{"formula": "La2SnSe4", "sg": "C2/m", "xc": "optB88-vdW", "formation energy per atom [eV per atom]": -1.52}
{"formula": "Au2AgNiIn2", "sg": "C2", "case": "+3% biaxial (010) strain at constant perpendicular cell length", "xc": "r2SCAN+SOC", "density of states within about 0.2 eV of the Fermi energy [states/eV per atom]": 0.425}